Simulation summary

When a bilayer of GaSe-type Ga2SeTe (Se-Ga-Ga-Te from the bottom) in AbbA BccB stacking (sites lettered from the bottom, anions in capitals) is calculated with DFT (LDA) (remark: not checked against measurements), the valence band maximum relative to the vacuum above is -4.992 eV and the conduction band minimum relative to the vacuum above is -4.043 eV.
When a two-layer ZrSSe on ZrSe₂ heterostructure in the AbC AcB stacking, with Se-Zr-S sequence from the bottom in the top layer (sites lettered from the bottom, anions in capitals, strained to a common lattice) is calculated with rev-vdW-DF2 with spin-orbit coupling (remark: not checked against measurements; rough, as the gap is nearly or fully closed), the valence band maximum relative to the vacuum above (at Γ) is -5.397 eV, the share of the valence band maximum on layer 1 from the bottom is 99 %, the share of the valence band maximum on layer 2 from the bottom is 1 %, the conduction band minimum relative to the vacuum above (at M) is -5.298 eV, the share of the conduction band minimum on layer 1 from the bottom is 0.00 % and the share of the conduction band minimum on layer 2 from the bottom is 100 %.
We ran rev-vdW-DF2 with spin-orbit coupling on a bilayer of SnSSe (S-Sn-Se from the bottom) in AbC BaC stacking (sites lettered from the bottom, anions in capitals) (remark: not checked against measurements) and found that its valence band maximum relative to the vacuum above (at Γ) is -5.871 eV, its share of the valence band maximum on layer 1 from the bottom is 97 %, its share of the valence band maximum on layer 2 from the bottom is 3 %, its conduction band minimum relative to the vacuum above (at M) is -5.305 eV, its share of the conduction band minimum on layer 1 from the bottom is 32 % and its share of the conduction band minimum on layer 2 from the bottom is 68 %.